First-principles data

An In atom (bonded to 5 O at 2.08 to 2.22 Å) in In-Ga-Zn oxide (amorphous, 10:1:1 metal atomic ratio) (pristine, quenched model 3) was studied in DFT-r2SCAN (remark: such values missed their lab check, which had only other elements; a learned potential made the glass), where its quadrupole coupling C_Q of ¹¹⁵In equals 126 MHz and its field-gradient asymmetry η equals 0.61. Within HSE06 on r²SCAN geometries, an In atom (bonded to 5 O; to 6 O without the defect; 2.64 Å from the defect) at interstitial H (charge -1; as H on metal; nearest metals Ga at 1.5 Å, Zn at 2.5 Å, In at 2.6 Å, Zn at 2.9 Å and In at 3.3 Å) in a-InGaZnO4 cooled at a rate of 270 × 10¹² K/s (remark: such values missed their lab check, which had only other elements; a learned potential made the glass; usually not the lowest form at this charge) is found to have a quadrupole coupling C_Q of ¹¹⁵In of 285 MHz.